DFT-r2SCAN predicts that Sc3Pt2Zn9 [Immm] has a resistivity times mean free path along worst axis of 31.2 ×10⁻¹⁶ Ω m².
DFT-r2SCAN predicts that Al<sub>3</sub>Y<sub>2</sub>Zn<sub>4</sub> [Cmce] has an interband ε2 (0.5 eV) of 106, an interband ε2 (0.75 eV) of 56, an interband ε2 (1 eV) of 43, an interband ε2 (1.25 eV) of 35, an interband ε2 (1.5 eV) of 28 and an interband ε2 (2 eV) of 22.
DFT-r2SCAN gives IO<sub>6</sub>PbRb [P6<sub>3</sub>22] an electron density of states mass of 0.61 m_e, an effective density of conduction states at 300 K of 1.2e+19 per cm³, a distance to the next conduction band of 0.16 eV, a hole mass of 8.0 m_e, a hole density of states mass of 9.4 m_e and an effective density of valence states at 300 K of 7.2e+20 per cm³.
DFT-r2SCAN predicts that TiAuGa [Immm] has a formation energy of -0.46 eV/atom.